Computed values

Ni2Sb2Te5 in P-3m1 was studied in r2SCAN+rVV10, where its formation energy per atom equals -0.17 eV atom⁻¹.

Within r2SCAN+U, the lithium cobalt manganese oxide LiCoMnO4 in P4_122 is found to have a formation energy per atom of -1.82 eV atom⁻¹.

Within r²SCAN, the barium scandium nitride Ba3Sc2N4 in Pnna is found to have a formation energy per atom of -1.20 eV atom⁻¹.

Within r2SCAN+rVV10, Y2NiSnSe6 in C2 is found to have a formation energy per atom of -1.25 eV atom⁻¹.

Within r²SCAN, the Sc-Pt-Ga compound ScPt2Ga4 in R-3m is found to have a formation energy per atom of -0.79 eV atom⁻¹.

the zinc palladium iridium sulfide Zn2PdIrS5 in Cmcm was studied in r2SCAN+rVV10, where its formation energy per atom equals -0.32 eV atom⁻¹.

Within r²SCAN, the copper molybdenum oxide Cu3MoO6 in P2_1/c is found to have a formation energy per atom of -1.26 eV atom⁻¹.

Within r²SCAN, the gallium ruthenium oxide GaRuO3 in P-1 (without spin polarization) is found to have a formation energy per atom of -1.43 eV atom⁻¹.

Within r2SCAN+rVV10, the lanthanum magnesium platinum selenide La2MgPtSe5 in P2_1 is found to have a formation energy per atom of -1.64 eV atom⁻¹.

the titanium ruthenium boride TiRu3B2 in Cm was studied in r²SCAN, where its formation energy per atom equals -0.56 eV atom⁻¹.

Within r2SCAN+rVV10, the gallium tin tantalum oxide GaSnTaO6 in P6_322 is found to have a formation energy per atom of -2.29 eV atom⁻¹.

Within r²SCAN, the Sc-Ga compound Sc3Ga2 in P-3m1 is found to have a formation energy per atom of -0.42 eV atom⁻¹.

rhombohedral Y2Fe17N3 in R-3m was studied in r²SCAN, where its formation energy per atom equals -0.27 eV atom⁻¹.

the indium aluminum niobium selenide InAlNbSe5 in C2 was studied in r2SCAN+rVV10, where its formation energy per atom equals -0.86 eV atom⁻¹.

Within r²SCAN, the magnesium hafnium boride MgHf4B6 in P-6m2 is found to have a formation energy per atom of -0.85 eV atom⁻¹.

the thallium cobalt oxide TlCoO2 in Cmc2_1 was studied in r²SCAN, where its formation energy per atom equals -0.99 eV atom⁻¹.